Simulation summary

PBE+D3(BJ) predicts that Sb_S in monoclinic TaHfSSe3 (Cm) (doped with 25% antimony) has a density of states within about 0.4 eV of the Fermi level of 0.368 states/eV per atom.
r²SCAN gives orthorhombic TiHf3C4 (Cmmm) a density of states within about 0.4 eV of the Fermi level of 0.128 states/eV per atom.